Calculated properties

ZrMoP (P-62m)
functional: SevenNet-0 (machine-learned potential)
volume: 16.2 Å³/atom

hexagonal ordered Hf0.5Zr0.5 (P-6m2, hexagonal)
functional: SevenNet-0 (machine-learned potential)
volume: 23.0 Å³/atom

tetragonal ordered Hf0.5Zr0.5O2 (I41/a, tetragonal)
functional: DFT (PBEsol)
volume: 10.9 Å³/atom

InGa2Al3As6 (Cm)
functional: DFT (PBEsol)
volume: 23.6 Å³/atom

monoclinic ordered Zr0.5Ti0.5O2 (P21/m, monoclinic)
functional: PET-MAD-S 1.6 (machine-learned potential)
volume: 10.9 Å³/atom

orthorhombic CoNi2Ru2Si10 (Imm2, orthorhombic)
functional: DFT (PBE)
volume: 13.9 Å³/atom

rhombohedral Fe2Ni3 (R-3m, rhombohedral)
functional: EAM (force field)
volume: 10.7 Å³/atom

orthorhombic Al2As3Ga (Cmc21, orthorhombic)
functional: DFT (PBE)
volume: 23.6 Å³/atom

B3 AlP
functional: DFT (PBE)
volume: 21.2 Å³/atom

monoclinic N2OSiTi (Cc, monoclinic)
functional: DFT (PBEsol)
volume: 14.1 Å³/atom

rhombohedral ordered AlP0.5As0.5 (R3m, rhombohedral)
functional: PET-MAD-S 1.6 (machine-learned potential)
volume: 21.7 Å³/atom

triclinic Cd3Hg5Te10Zn2 (P1, triclinic)
functional: DFT (PBEsol)
volume: 33.1 Å³/atom